Crystal, Space group, Case, Method, Mean in-plane true stress (at 0.8% biaxial strain) [GPa], Mean in-plane true stress (at 2% biaxial strain) [GPa], Mean in-plane true stress (at 4% biaxial strain) [GPa], Mean in-plane true stress (at 6% biaxial strain) [GPa], Mean in-plane true stress (at 8% biaxial strain) [GPa], Mean in-plane true stress (at 10% biaxial strain) [GPa]
cadmium(II) telluride, No. 216, "(111) biaxial tension, equal in-plane strains, zero out-of-plane normal stress", DFT-r2SCAN, 0.57, 1.37, 2.61, 3.69, 4.58, 5.30